| Formula | Symmetry | System | Functional | Conduction band minimum below the vacuum level [eV] |
|---|---|---|---|---|
| BiInS$_3$(001) surface | #62 | d$_{slab}$ = 6.5 Å | r2SCAN meta-GGA | 3.98 |